Simulation summary

Calculations on a Cl atom (bonded to Al and 2 Ni of the surface) of reacted SnCl4 (split into Cl3Sn (on Al and Ni) and Cl (on Al and Ni)) on bare (110) face of NiAl (coverage = 1.08/nm2) with r2SCAN on r2SCAN+rVV10 geometries (remark: other products may be lower) yield a ground-state q_Bader(Cl) of -0.70 e, a net Bader charge of the core-ionized chlorine atom, core-hole charge included of -0.13 e and an increase in the adsorbate's Bader electron population with the core hole (an overestimate of the charge transfer) of 0.50.

Calculations on an ordered monolayer of the thiol C7H8S (R-SH → RS* + H*, R = benzyl, H* on a surface anion) on (-111) face of bare monoclinic HfO2 (1-molecule cell, 2.29 molecules/nm²) with BEEF-vdW on rev-vdW-DF2 geometries (remark: this kind of calculation missed its lab check; such changes were mostly too negative) yield a work function change upon coating (vacuum level shift, no band bending) of -0.51 eV.

With RPBE//rev-vdW-DF2, we obtain for the dissociation of adsorbed MoHOCl3 into adsorbed MoOCl3 and H on Mo(110) (remark: only an estimate, as no saddle converged) a forward activation barrier from the adsorbed reactant of 0.41 eV.

Calculations on the reaction Al(CH3)2* → Al(CH3)* + CH3* on Al-terminated Al3Ti(110) with rev-vdW-DF2 (remark: this method missed its lab check; no saddle, as the path falls straight to the products; the top lies below the separated reactants or products) yield a maximum energy along the proposed reaction path, relative to the adsorbed reactant of 0.03 eV.

With scalar-relativistic MP2, we obtain for a free pair of neutral boron and potassium atoms (lowest-energy electronic solution found, vs. two non-interacting atoms) (remark: not checked against measurements) a pair interaction energy at an interatomic distance of 0.7 Å of 116.4 eV, a pair interaction energy at an interatomic distance of 0.8 Å of 73.31 eV, a pair interaction energy at an interatomic distance of 0.9 Å of 45.96 eV, a pair interaction energy at an interatomic distance of 1 Å of 29.21 eV, a pair interaction energy at an interatomic distance of 1.1 Å of 19.07 eV and a pair interaction energy at an interatomic distance of 1.2 Å of 12.90 eV.

With ωB97M-V//ωB97X-D3(BJ), we obtain for electron-impact ion-pair formation from gas-phase MoOClBr giving MoOBr⁺ and Cl⁻ (remark: not checked against measurements) a thermodynamic threshold energy at 0 K of 9.00 eV.

Calculations on FeI2(CO)3⁻ formation from gaseous FeI2(CO)4 by electron-induced dipolar dissociation with loss of CO⁺ with ωB97M-V//ωB97X-D3(BJ) (remark: not checked against measurements; far from the other functionals) yield a thermodynamic threshold energy at 0 K of 12.10 eV.

With scalar-relativistic ωB97M-V, we obtain for a free pair of neutral cobalt and arsenic atoms (lowest-energy electronic solution found, vs. two non-interacting atoms) (remark: not checked against measurements) a pair interaction energy at an interatomic distance of 2 Å of -1.201 eV.

Calculations on the Σ3 (0001) twin boundary in corundum Al2O3 with GGA-PBEsol (remark: from thin grains and few k-points, so it can be tenths of an eV off) yield a highest filled level measured from the bulk valence band maximum of 0.15 eV and a lowest empty level relative to the bulk CBM of -0.09 eV.

With r2SCAN + Boltzmann transport, we obtain for I4/mmm Pt2Si(112) with one adsorbed Cl atom per cell (137 Å² surface supercell) (remark: this method missed its lab check on pure metals) a diffuse scattering fraction 1 - p (0 for specular scattering) of 0.835, a dρ/d(1/t) per surface in the thick-film limit, averaged over transport directions of 25.05 μΩ cm nm, a surface-scattering contribution to the resistivity–thickness product per surface, thick-film limit, current along [11-1] of 20.93 μΩ cm nm, a surface-scattering contribution to the resistivity–thickness product per surface, thick-film limit, current along [1-10] of 29.14 μΩ cm nm, an effective diffuse-scattering area per defect of 6.4 Å² and a ρt (defective) − ρt (clean), scaled to an areal defect density of 1 nm⁻² of 1.91 μΩ cm nm.

Calculations on an anti-aligned HfSe2 bilayer in the AbC AcB registry (stacking written from the bottom layer up, anion sites capitalized, field-effect doping with two symmetric gates, 300 K electronic temperature, no relaxation upon doping) with r2SCAN+rVV10 (remark: not checked against measurements) yield a n_1/n_tot (layers numbered from the bottom) at electron doping n_tot = 0.3×10¹³ cm⁻² of 0.22, a n_2/n_tot (layers numbered from the bottom) at electron doping n_tot = 0.3×10¹³ cm⁻² of 0.78, a n_1/n_tot (layers numbered from the bottom) at electron doping n_tot = 1×10¹³ cm⁻² of 0.34, a n_2/n_tot (layers numbered from the bottom) at electron doping n_tot = 1×10¹³ cm⁻² of 0.66, a n_1/n_tot (layers numbered from the bottom) at electron doping n_tot = 3×10¹³ cm⁻² of 0.43 and a n_2/n_tot (layers numbered from the bottom) at electron doping n_tot = 3×10¹³ cm⁻² of 0.57.

With r²SCAN, we obtain for the bcc Mo(110) / 3 atomic planes of Ta-terminated rock-salt TaN(111) / CsCl-type NiAl(110) junction (bottom layer first, near-coincidence cell with 6, 5 and 4 surface unit cells, strain no more than 3.6%, twist angles between neighbouring crystals' close-packed directions θ_1 = 19°, θ_2 = 25°) (remark: an idealized interface) a layer spacing where TaN meets the upper NiAl slab of 2.30 Å, a minimum N-Al distance at the interface between the TaN and the upper NiAl of 3.53 Å, a minimum N-Ni distance at the interface between the TaN and the upper NiAl of 3.46 Å, a minimum Ta-Al distance at the interface between the TaN and the upper NiAl of 2.75 Å and a minimum Ta-Ni distance at the interface between the TaN and the upper NiAl of 2.47 Å.

With LAK on r2SCAN geometries, we obtain for an O atom (neighbours Ga at 1.91 Å (which has 4 O), Ga at 1.91 Å (3 O), Zn at 2.06 Å (4 O), In at 2.39 Å (6 O); 3.64 Å from the defect) at an O vacancy holding one H (charge 0; as H on metal; the missing O was bonded to 1 In, 1 Ga and 2 Zn; nearest metals Ga at 1.8 Å, Zn at 2.1 Å, In at 2.4 Å, Zn at 2.6 Å and Ga at 2.6 Å) in a-InGaZnO4 (cooling rate 270 K/ps) (remark: not checked against measurements; a learned potential made the glass; this form is never the stable one in HSE06) a ¹⁷O isotropic hyperfine coupling constant of -32.9 MHz, a principal value of A(¹⁷O) with the smallest magnitude of -22.8 MHz, a principal ¹⁷O hyperfine coupling constant of intermediate magnitude of -23.1 MHz and a largest-magnitude principal component of the oxygen-17 hyperfine interaction of -52.8 MHz.

With rev-vdW-DF2, we obtain for the dissociation of adsorbed RuCl(CO)3 into adsorbed Ru(CO)3 and Cl on Ru(0001) a ruthenium-chlorine distance in the activated complex (bond being broken) of 2.61 Å, a transition-state imaginary-mode wavenumber with immobile slab atoms, sign dropped of 22 1/cm, a net QTAIM charge on the adsorbate in the transition state of -1.16 e and a ΔZPE‡ (forward) of -0.01 eV.

Calculations on the gas-phase reaction HfI4 + cyclo[NHSiH2NHSiH2] → Hf(cyclo[NSiH2NHSiH2])I3 + HI (second reactant: a molecular model of a silazane ring of two Si; surface modeled: silicon nitride) with ωB97X-D3(BJ) (remark: a structure keeps a stray imaginary mode) yield an entropy change of the reaction at 298 K and 1 bar of 5.9 J/(mol K) and a ΔZPE_rxn of -12.1 kJ mol⁻¹.

Calculations on the reaction PtCl2(CO)2(g) + 2 SiH3CH3(g) → PtSi(s) + SiCl2(g) + 2 CO(g) + 3 H2(g) + 2 CH3(g) with ωB97M(2) with measured sublimation enthalpies and rev-vdW-DF2's formation energy of the solid (remark: the same calculation in ωB97M-V missed its lab check) yield a reaction enthalpy at 298 K of 3.16 eV.

With HSE, we obtain for Cu on Ga's site in alpha-Ga2O3 (R-3c) (remark: this method missed its lab check on levels) a ZPL (e⁻ capture at q = 0) of 2.48 eV, a lattice reorganization energy λ (e⁻ capture, initial q = 0) of 1.02 eV, an average phonon energy ⟨ħω⟩ for electron trapping at a defect of charge 0 of 69 meV, a lower bound on the HR factor for electron capture at charge 0 of 14.8, a configuration-coordinate crossing-point barrier for electron capture by the 0 charge state of 0.52 eV and a photoluminescence peak energy for radiative recombination of a conduction-band electron with the defect in charge state 0 of 1.46 eV.

With PBE0-D3(BJ)/SMD//B3LYP-D4, we obtain for the aqueous cleavage of the Sb-O bond of Sb(OH)2-OSb(OH)2 (a cluster model of the native oxide of a III-V compound of Sb) by HCl (3 extra explicit H2O, [preassociated etchant] = 1 M, associative mechanism) (remark: this method missed its lab check; no saddle was found, so a constrained structure stands in for it) a ΔG(separated reactants → Sb-O cleavage TS3) at 25 °C of -4.8 kJ mol⁻¹.

Calculations on a ligand-transfer intermediate in the gas-phase reaction TaI5 + AlH(CH3)2 → TaHI4 + Al(CH3)2I (S = 0, new bonds formed and old bonds not yet broken) with PW6B95-D3(BJ)//ωB97X-D3(BJ) (remark: not checked against measurements) yield an enthalpy relative to the separated reactants at 298 K of -149.7 kJ mol⁻¹.

Calculations on the Mg_{i} defect in elemental silicon (Si) (ground-state structure at each charge state q) with HSE (remark: unreliable, as a carrier is only weakly bound) yield a thermodynamic transition level ε(+1/0) relative to the valence band maximum at a hydrostatic volumetric strain of +1.5% of 1.162 eV.

Calculations on P on Si's site next to interstitial H in α-quartz SiO2 (P3221) (charge 0, C1 symmetry, local vibrational mode: the 3rd highest of 6, a bend or wag of H across its bond to P) with r²SCAN (remark: may lie within the host's longitudinal optical band) yield a mode frequency (harmonic) of 1256 1/cm and a ¹⁸O-labelled mode wavenumber in the harmonic approximation (label replacing one ¹⁶O at 1.60 Å from the P of the defect) of 1251 1/cm.

With r²SCAN, we obtain for the P impurity in the coherent twin boundary (Σ3 [1-10](111) symmetric tilt) of FCC Ir (sitting substitutionally on Ir positions, solute excess counted as 3.12 solute atoms per nm²) a minimum P-Ir distance of 2.40 Å, a QTAIM (Bader) atomic charge of the P solute of 0.16 e and an additional expansion perpendicular to the boundary plane vs. the clean boundary of 0.01 Å.

With ωB97M-V//ωB97X-D3(BJ), we obtain for gas-phase SiHCl2 fragmenting into SiCl2 and atomic hydrogen (remark: not checked against measurements) an energy required to break the bond at T = 0 K of 1.84 eV.

With r2SCAN with semicore states, we obtain for an O atom (bonded to 3 In and 1 Ga at 1.86 to 2.53 Å) in non-crystalline In-Ga oxide of metal composition In:Ga = 3:1 (undefected host, quenched structure no. 4) (remark: such values missed their lab check; a learned potential made the glass) a ¹⁷O C_Q of 1.83 MHz.